Sr2ZnO2Cl2 (C2/m) was studied in DFT (PBEsol), where its electron band mass equals 0.41 m_0.